First-principles data

Compound & System & Theory & Remark & Change in slab spin moment due to the molecular overlayer (ferromagnetic state) [μB per molecule] \\
\hline
bare Ni(111) surface & ordered monolayer of the phosphonic acid C12H27O3P (R-PO(OH)2 → RPO3* + H2, R = dodecyl), 3.85 molecules per nm², 1 per cell & BEEF-vdW on rev-vdW-DF2 geometries & not checked against measurements; uncertain by about 0.2 μB & 0.6 \\